Compound, Space group, System, Method, Remark, Result
HfZrO4, Pc, "Pt on Hf's site, polar orthorhombic phase, Hf and Zr in alternate (001) planes, charge +1, spin 1/2, about C1 symmetry, nucleus: O with 1 Pt at 1.92 Å, 1 Zr at 2.38 Å and 1 Hf at 2.43 Å, with the most spin", PBEsol on HSE06 geometries, -, ¹⁷O hyperfine coupling (Axx + Ayy + Azz)/3 -19.0 MHz; electron–nuclear dipolar coupling constant T for ¹⁷O (A∥ = A_iso + 2T) -65.8 MHz; e²qQ/h for ¹⁷O 7.72 MHz; Voronoi spin population of the atom 0.434 electrons
cubic Y2O3, Ia-3, "Bi on Y's site, charge +1, spin 1/2, on the Y site with 6 O at a mean 2.28 Å, about S6 symmetry, nucleus: O with 1 Bi at 2.26 Å and 3 Y at 2.29 to 2.37 Å, 2.26 Å from the atom with the most spin, mean of 6 alike", DD-PBE0 on HSE06 geometries, this charge is never the stable one, ¹⁷O hyperfine coupling (Axx + Ayy + Azz)/3 -41.4 MHz; electron–nuclear dipolar coupling constant T for ¹⁷O (A∥ = A_iso + 2T) -20.4 MHz; e²qQ/h for ¹⁷O -4.26 MHz; Voronoi spin population of the atom 0.124 electrons
theta-Al2O3, C2/m, "Hf on Al's site next to Si on Al's site, charge +1, spin 1/2, on the Al site with 4 O at a mean 1.77 Å and the Al site with 6 O at a mean 1.93 Å, about Cs symmetry, nucleus: O with 1 Si at 1.63 Å and 2 Al at 1.97 Å, 3.4 Å from the atom with the most spin", PBEsol on HSE06 geometries, this charge is never the stable one, ¹⁷O hyperfine coupling (Axx + Ayy + Azz)/3 -37.9 MHz; electron–nuclear dipolar coupling constant T for ¹⁷O (A∥ = A_iso + 2T) -2.06 MHz; e²qQ/h for ¹⁷O -3.62 MHz; Voronoi spin population of the atom 0.038 electrons
monoclinic ZrO2, P21/c, "Si on Zr's site next to Ti on Zr's site, charge +1, spin 1/2, about C1 symmetry, nucleus: O with 3 Zr at 2.03 to 2.21 Å, 2.79 Å from the atom with the most spin", r2SCAN on HSE06 geometries, "a lower, rearranged state exists; in a test radical the isotropic part was over 25% off the all-electron value", ¹⁷O hyperfine coupling (Axx + Ayy + Azz)/3 -6.13 MHz; electron–nuclear dipolar coupling constant T for ¹⁷O (A∥ = A_iso + 2T) -5.19 MHz
zircon-type HfSiO4, -, "P_Si–Al_Si, charge -1, spin 1/2, about C1 symmetry, nucleus: O with 1 P at 1.68 Å and 2 Hf at 2.12 to 2.20 Å, 1.68 Å from the atom with the most spin", r2SCAN on HSE06 geometries, this charge is never the stable one; in a test radical the isotropic part was over 25% off the all-electron value, ¹⁷O hyperfine coupling (Axx + Ayy + Azz)/3 -149 MHz; electron–nuclear dipolar coupling constant T for ¹⁷O (A∥ = A_iso + 2T) -27.2 MHz
monoclinic HfO2, #14, "Ir_i, charge +2, spin 1/2, about Ci symmetry, nucleus: O with 3 Hf at 2.04 to 2.12 Å, 4.99 Å from the atom with the most spin, mean of 2 alike", PBEsol on HSE06 geometries, -, ¹⁷O hyperfine coupling (Axx + Ayy + Azz)/3 -1.45 MHz; electron–nuclear dipolar coupling constant T for ¹⁷O (A∥ = A_iso + 2T) -1.20 MHz; e²qQ/h for ¹⁷O -0.60 MHz; Voronoi spin population of the atom 0.007 electrons
MgO, -, "S_O, charge +1, spin 1/2, about D2h symmetry, nucleus: O with 6 Mg at 2.11 to 2.18 Å, 2.92 Å from the atom with the most spin, mean of 2 alike", HSE06, -, ¹⁷O hyperfine coupling (Axx + Ayy + Azz)/3 -20.2 MHz; electron–nuclear dipolar coupling constant T for ¹⁷O (A∥ = A_iso + 2T) -22.9 MHz; e²qQ/h for ¹⁷O -2.40 MHz; asymmetry parameter η 0.42; Voronoi spin population of the atom 0.139 electrons; net s-electron spin within the atom's projector augmented-wave sphere 0.004 electrons
anatase TiO2, I41/amd, "Mn on Ti's site, charge -2, spin 5/2, about D2d symmetry, nucleus: O with 2 Ti at 1.86 to 1.87 Å and 1 Mn at 2.19 Å, 2.19 Å from the atom with the most spin, mean of 2 alike", DD-PBE0 on HSE06 geometries, -, ¹⁷O hyperfine coupling (Axx + Ayy + Azz)/3 -7.65 MHz; electron–nuclear dipolar coupling constant T for ¹⁷O (A∥ = A_iso + 2T) -1.17 MHz; Voronoi spin population of the atom 0.052 electrons